Crystal  Symmetry  Case  Theory  Remark  Result
ZrTiS<sub>2</sub>Se<sub>2</sub>  P3m1  -  SCAN0  -  computed band gap 1.8 eV
Ge<sub>13</sub>C  I-4m2  +2% biaxial strain in the (001) plane  DFT (r2SCAN)  without LO-TO splitting  top optical phonon 441 cm-1